DFT results

Formula	Case	Functional	Remark	Initial-state O 1s binding-energy shift (relative to its element's mean in the defect-free film) [eV]	Initial-state O 1s binding-energy shift (relative to the same atom without the defect) [eV]
non-crystalline InGaZnO<sub>4</sub>	O atom (bonded to 1 In, 1 Ga and 1 Zn; 3.70 Å from the defect) at interstitial H (charge -1; as a hydroxyl; nearest metals Ga at 2.3 Å, Ga at 2.4 Å, Zn at 2.4 Å, In at 2.6 Å and Zn at 2.7 Å)	DFT-r2SCAN	not checked against measurements; a learned potential made the glass; it may ionize in a larger cell; metals trap two of the electrons, and in HSE06 such forms are almost never as stable as charge +1; includes a lasting rearrangement of the glass; without the cell's charged background, about 0.2 eV higher per unit of positive charge; with the core hole its sign may differ	-0.98	-0.10